First-principles data

r2SCAN meta-GGA run on IrRuMgO6 (space group P-31c) finished: electric field gradient V_zz at Ir = 19.1 ×10²¹ V/m²
r2SCAN + spin-orbit coupling run on SrCrVO5 (space group C2/c) finished: Cr orbital moment for magnetization along [1 0 0.20] = -0.027 μ_B
r2SCAN meta-GGA run on Ga6PdIrBa2 (space group R-3m) finished: electric field gradient V_zz at Ir = 4.99 ×10²¹ V/m², electric field gradient asymmetry η at the iridium nucleus = 0.00
r2SCAN with HSE06 band edges run on indium niobate (space group C2/m), missing oxygen atom (V_O), site multiplicity 4, Wyckoff letter i, coordinates 0.13, 0, 0.99 finished: E_ZPL (hole capture, initial charge 0) = 2.54 eV, reorganization energy for hole capture by the q = 0 defect = 1.30 eV, mean phonon energy ħω for hole capture at q = 0 = 40 meV, Huang–Rhys factor S (lower bound, hole capture, q = 0) = 32.3, classical hole capture barrier (q = 0) = 0.30 eV, PL band maximum ħω_max for radiative capture of a VBM hole in charge state 0 = 1.24 eV
r2SCAN meta-GGA run on Sn4Cu3PtLa2 (space group P-4m2) finished: electric field gradient V_zz at La = 2.00 ×10²¹ V/m², electric field gradient V_zz at Pt = -6.14 ×10²¹ V/m², electric field gradient asymmetry η at the platinum nucleus = 0.00
r2SCAN+rVV10 run on Cs6Br5 (space group C2/m) finished: m_h* (3° from a*) = 1.9 m_0, hole effective mass at 3° from the c axis = 3.1 m_0, hole effective mass along the b axis = 3.9 m_0
r2SCAN+U shifted to the HSE06 gap run on RaCoP2O7 (space group P-1) finished: optical absorption edge at 10 μm⁻¹ (direct transitions only) = 7.44 eV
r2SCAN meta-GGA run on non-crystalline Zr–Nb–Ta (65 at.% Zr, 19 at.% Nb and 16 at.% Ta) (remark: a learned potential made the glass; the density missed its lab check) finished: modulus of elasticity = 58.465 GPa
r2SCAN meta-GGA run on Ca2Pt3O8 (space group R-3m) finished: electron polaron effective mass = 2.4 m_0
r2SCAN with HSE06 band edges run on ferroelectric lithium tantalate (space group R3c), tungsten substitutional on tantalum (W_Ta) finished: (0/+1) defect level above the top of the valence band = 4.30 eV, (0/+1) defect level below the bottom of the conduction band = 1.08 eV, (-1/0) defect level above the top of the valence band = 4.52 eV, (-1/0) defect level below the bottom of the conduction band = 0.86 eV, (-2/-1) defect level above the top of the valence band = 4.75 eV, (-2/-1) defect level below the bottom of the conduction band = 0.63 eV
r2SCAN meta-GGA run on CoCr (space group Pm-3m) finished: average QTAIM charge of Cr = 0.63 e, average QTAIM charge of Co = -0.63 e
r2SCAN meta-GGA run on ZrRhBa2O6 (space group Fm-3m) finished: spin wave stiffness parameter D_sw = 658 meV Å², micromagnetic exchange stiffness = 1.9 pJ/m
r2SCAN meta-GGA run on Pd4Cu3Au (space group Pmma), 197Au Mössbauer spectrum finished: electric quadrupole splitting at the gold nucleus = -0.24 mm/s, electric field gradient V_zz at Au = -2.05 ×10²¹ V/m², electric field gradient asymmetry η at the gold nucleus = 0.75
r2SCAN meta-GGA run on ZnAuCu (space group I4mm), 197Au Mössbauer parameters finished: electric quadrupole splitting at the gold nucleus = -1.03 mm/s, electric field gradient V_zz at Au = -9.76 ×10²¹ V/m², electric field gradient asymmetry η at the gold nucleus = 0.00
r2SCAN + spin-orbit coupling run on Ti2MnBa3O8 (space group P-3m1) finished: magneto-crystalline anisotropy energy density K_MCA = 0.0017 MJ/m³, MAE = 0.0023 meV per magnetic atom
r2SCAN+rVV10 run on SnAs2Po4 (space group R-3m) finished: ΔE_f with SOC = 0.064 eV per atom